formula; symmetry; case; method; γ_surf [J m-2]
La4Bi2Te; I-42d; (100) surface; r²SCAN; 0.75
(110) CuMg3Sc4 surface; No. 229; -; r²SCAN; 1.13
(110) As2CdGeK surface; No. 2; -; r²SCAN; 0.32
Ti9O2N4; P-3c1; (10-12) surface; r²SCAN; 2.17
Nb5Sn; P-3m1; (01-12) surface; r²SCAN; 2.07
SiSe; Cmc21; (010) surface; r²SCAN; 0.04
(11-23) indium trifluoride surface; No. 167; -; r²SCAN; 0.65
(131) Hf3OSi surface; No. 63; -; r2SCAN+rVV10; 2.18
(210) HfNTa surface; No. 129; -; r²SCAN; 2.38
(021) Gd7Pt2Te2 surface; No. 44; -; r2SCAN+rVV10; 1.04
(20-1) AlGaTe3 surface; No. 9; -; r²SCAN; 0.38
SmNi2Sn2; P4/nmm; (104) surface, no spin; r²SCAN; 1.22